Calculated properties

| formula | space group | case | method | remark | result |
|---|---|---|---|---|---|
| amorphous Si3N4 with NH2 and NH site densities of 4.3 and 4.3 nm⁻², respectively, vs. amorphous SiO2 with an OH site density of 4.1 nm⁻² | - | initial uptake of Mo(CO)6 with no inhibitor, P_prec = 10 Pa | transition-state theory on rev-vdW-DF2//r2SCAN+rVV10 (no better than guessing on published processes) | this method missed its lab check on sticking probabilities; first steps on ideal surfaces, not a film's selectivity; one patch of a glass that a learned potential made; the slab has a lower form; this approach missed its lab check on selectivity | log10 of the ratio of the uptake rate on Si3N4 to that on SiO2 at 150 °C -1.6; log10 of the ratio of the uptake rate on Si3N4 to that on SiO2 at 250 °C -1.3; log10 of the ratio of the uptake rate on Si3N4 to that on SiO2 at 350 °C -1.0 |
| gaseous BBr3(NCMe) | - | name: (acetonitrile)tribromoboron | ωB97X-D3(BJ) | - | distance from central B to ligand Br 1.983 Å; B–N separation 1.575 Å; bromine–boron–bromine angle 113 degrees; ∠Br–B–N 105 degrees |
| Cr–Nb pair (neutral atoms, isolated) | - | most stable electronic state found within the spin-unrestricted approach | scalar-relativistic r2SCAN | spin-contaminated, so the true ground state's may differ | number of excess majority-spin electrons at a distance of 1.8 Å 1; number of excess majority-spin electrons at a distance of 2 Å 1 |
| AlCl3(ads) on TiN(111) with oxygen termination (1 ML, next nitrogen sites) and an H:O ratio of 1:3 in the terminating layer, H being bound to O | - | molecular adsorbate, areal density 1.08 nm⁻² | RPA@PBEsol//r2SCAN+rVV10 | not checked against measurements; an idealized termination; counts from the monomer, though the vapour can be largely dimers | electronic adsorption energy ΔE_ads, exothermic negative -2.27 eV |
| aqueous conversion of [Fe(C2H3O2)(H2O)5]²⁺ (octahedral, sextet, ligand bound by 1 carboxyl O) to [Fe(C2H3O2)(H2O)4]²⁺ (octahedral, sextet, ligand bound by 2 carboxyl O) | - | balanced by liquid water; ligand, in any protonation state: acetate | ωB97M-V/SMD//B3LYP-D4 with no outer waters | not checked against measurements | standard free energy change ΔG° at 25 °C 9.3 kJ/mol |
| 3C-SiC | - | vanadium replacing carbon, q = +3, V relaxed off-site to a vacancy–interstitial-like geometry, no electron–phonon scattering, defect density 1e20 cm⁻³ | r2SCAN + T-matrix and Boltzmann transport | this method missed its lab check on dopants that give free carriers; the defect's scattering is probably a little low | mean defect scattering rate of 2 THz phonons 0.80 ns⁻¹; mean defect scattering rate of 3 THz phonons 6.6 ns⁻¹; mean defect scattering rate of 4 THz phonons 88 ns⁻¹; mean defect scattering rate of 6 THz phonons 150 ns⁻¹; mean defect scattering rate of 8 THz phonons 250 ns⁻¹; mean defect scattering rate of 12 THz phonons 210 ns⁻¹ |
| GaN(0001), with NH2 on three in four of the top Ga atoms and NH3 on the rest | - | band of the wag of NH2 bonded to Ga (mixed with the torsion of NH3 bonded to Ga; torsion of NH2 bonded to Ga; the 3rd highest in wavenumber of 3 such; 2 modes per cell), 1.0 nm² cell | rev-vdW-DF2 | not checked against measurements; the slab has an unscreened polarization field | I_IR per cell (E ⊥ surface) 0.0 km/mol |
| β-Si3N4(0001) with 6.0 OH and 6.0 NH per nm² | - | inhibitor layer of butanal (bound by butanal + H* → C4H9O*), 1.50 nm² cell | HSE06-D3(BJ)//r2SCAN+rVV10 | r2SCAN+rVV10 missed its lab check on layers' densities and losses; the slab has a lower form; this layer may not form | coverage at saturation, defined by site exhaustion or by further molecules gaining over 0.5 eV less than the first 5.3 molecules per nm² |
| TS1 of aqueous Si-N scission by OH⁻ (silicon nitride modeled as the cluster Si(NH2)3-N(SiH3)2) | - | 3 further explicit waters, etchant at 1 mol/L, associative path; at this point: Si-O forms | B3LYP-D4/C-PCM | - | interatomic distance r(Si-N) for the bond to the departing group 1.789 Å; magnitude of the unstable-mode frequency 141 cm⁻¹; interatomic distance r(Si-O) for the developing bond 2.533 Å; entering group–reaction centre–leaving group angle 177 degrees |
| gas-phase ligand-exchange reaction TaF5 + BCl3 → TaClF4 + BCl2F | - | - | CCSD(T)//ωB97X-D3(BJ) | not checked against measurements; its basis overbinds saddles with such heavy atoms, so the barrier is probably too low | 298 K enthalpy of the transition structure for elementary step 2 of 2 on the singlet PES relative to infinitely separated reactants -30.2 kJ/mol |
| LaRu2Al2B | P4/mmm, no. 123 | structure optimized with r2SCAN | r2SCAN with spin–orbit coupling + Boltzmann transport with a constant mean free path | the same calculation in r2SCAN missed its lab check | ordinary R_H (B ∥ a, B → 0, 295 K) 8.75 ×10⁻¹⁰ m³/C; low-field ordinary Hall coefficient R_H at 295 K for B ∥ c 1.61 ×10⁻¹⁰ m³/C; direction-averaged ordinary low-field Hall coefficient R_H at 295 K (negative for electrons) 6.37 ×10⁻¹⁰ m³/C |
| bare Mo(110) | - | bis(ethylbenzene)molybdenum adsorbed on a full inhibitor layer of acetylacetone (enol) (bound by Hacac → C5H7O2* + ½ H2; 3.3 per nm²), 1.54 nm² cell | r2SCAN+rVV10 | - | min. d(H···H) between adsorbate and inhibitor 2.30 Å; height of the precursor Mo atom above the topmost heavy atom of the undisturbed layer 3.7 Å; q_Bader of the adsorbed molecule 0.06 e |